Hf3Ge2 in P4/mbm, ruthenium incorporated on the germanium sublattice, 1 of 12 replaced by PET-OMat-S (machine-learned potential) → ΔE_sub 1.2 eV
Ti2MnFeRh2Al2 in P-4m2, neutral manganese antisite on the titanium site, 32-atom supercell by PBEsol (remark: doubtful: the run may have ended in a false, metastable or unconverged electronic or spin state) → density of states N(E) averaged over approximately EF ± 0.4 eV 0.747 states/eV per atom, near-EF spin polarization -22.86 %, total spin magnetic moment of the cell 4.338 Bohr magnetons, maximum atom-resolved spin moment 2.480 Bohr magnetons
In8Sn in I4/mmm, (001) facet, film 10.0 angstroms in thickness by PBEsol → surface energy per unit area 0.4 J m-2
Zr6IrTeSe in P-62c by r²SCAN → density of states N(E) averaged over approximately EF ± 0.4 eV 0.624 states/eV per atom, mixing enthalpy with respect to P-62m Zr6IrTe2 and P-62m Zr6IrSe2 13.12 meV atom⁻¹